crystal  system  method  remark  ¹¹⁵In C_Q [MHz]
a-InGaZnO₄ cooled at a rate of 3 × 10¹² K/s  In atom (bonded to 6 O at 2.06 to 2.24 Å), defect-free quenched configuration #1  LAK on r²SCAN geometries  such values missed their lab check, which had only other elements; a learned potential made the glass  -189